{"formula": "TiCoSi", "sg": "P-62m", "xc": "r2SCAN", "volume [Å³ per atom]": 12.7}
{"formula": "Ni2LuP2", "sg": "P-3m1", "xc": "r2SCAN", "volume [Å³ per atom]": 15.0}